First-principles data

[r²SCAN] SrHfAs2 (R-3m): G = 51 GPa, elastic modulus (E) = 124 GPa
[r2SCAN+U] Cu3PdO4 (Fmmm): G = 31 GPa, elastic modulus (E) = 88 GPa
[r²SCAN] MgZn2Se3 (Imm2): bulk elastic modulus = 59 GPa
[r²SCAN] PdPt2Au (R-3m): calculated density = 18.31 g/cc, signed distance to the hull of all other phases (positive above) = 36 meV atom⁻¹, cohesive energy = 4.74 eV per atom, DOS at the Fermi level = 1.21 per eV per atom
[r²SCAN] YInW2N6 (Pmc2_1): ΔEf = -0.7 eV per atom
[revTPSS] YFe2GaGe (I4mm): maximum atomic magnetic moment μ_max = 1.93 μ_B, magnetisation μ0M = 0.00 T, absolute DOS spin polarization at EF = 0.00 %, energy gain of the FM state over the most stable alternative spin configuration = -22 meV per magnetic atom
[r²SCAN] KNaRuO4 (Pna2_1): calculated density = 3.79 g/cc, signed distance to the hull of all other phases (positive above) = 18 meV atom⁻¹, cohesive energy = 4.26 eV per atom
[r2SCAN+rVV10] FeScGeSe5 (P-1): maximum atomic magnetic moment μ_max = 3.27 μ_B, magnetisation μ0M = 0.01 T, absolute DOS spin polarization at EF = 36 %, energy gain of the FM state over the most stable alternative spin configuration = -288 meV per magnetic atom
[r2SCAN+rVV10] Co2NiCu3As3 (P4/nmm): ΔEf = -0.1 eV per atom
[r2SCAN+U] Na3Cu3O4 (P-1): G = 36 GPa, elastic modulus (E) = 92 GPa
[r2SCAN+U] CuCrO3 (Im-3): ΔEf = -1.4 eV per atom
[r²SCAN] Ti4Fe2AlC5 (P6_3/mmc): maximum atomic magnetic moment μ_max = 1.45 μ_B, magnetisation μ0M = 0.00 T, absolute DOS spin polarization at EF = 0.00 %, energy gain of the FM state over the most stable alternative spin configuration = -126 meV per magnetic atom
[r²SCAN] Nb12CrGa5C6 (P-62m): magnetic moment = 0.0 μB per atom
[RPBE] Sc2Rh5AlB2 (P4/mbm), compare: elements: RPBE equilibrium volume = 13.57 Å³/atom, E_form (GGA-RPBE) = -0.929 eV per atom
[LAK] Ba4SiP4 (P42/nmc): mean atomic volume = 32 Å³/atom
[r2SCAN+rVV10] NaTlBr4 (P2_1/c): G = 6 GPa, elastic modulus (E) = 15 GPa
[r²SCAN] SrHfPtAu2 (P3m1): mean atomic volume = 23 Å³/atom
[r2SCAN+rVV10] Tl4ScOsO4F4 (Cmmm): mean atomic volume = 17 Å³/atom
[r²SCAN] TaOsC (P3m1): ΔEf = 0.1 eV per atom
[r2SCAN+U] CoRh3O6 (Pnma): ΔEf = -1.0 eV per atom
[r²SCAN] Ni12Ga7GeAs4 (P-6m2): ΔEf = -0.3 eV per atom
[r²SCAN] Na2Mg3Pb2 (Ibam), (010) surface: surface energy γ = 0.4 J/m²
[r2SCAN+rVV10] Ru2AgP3 (Pm): ΔEf = -0.5 eV per atom
[r²SCAN] Ba2BeP2 (Ibam): G = 23 GPa, elastic modulus (E) = 59 GPa